AsClFe₂, nanosheet, uniaxially strained by -0.8% along a shortest lattice vector by DFT (PBEsol) => theoretical electronic band gap 0.00 eV